Simulation summary

MoSi2-type Au2Al (I4/mmm), (100) surface, 6.7 Å film / DFT (LDA) (remark: doubtful: it includes the strain energy of another functional's geometry) / surface energy γ: 1.51 J/m2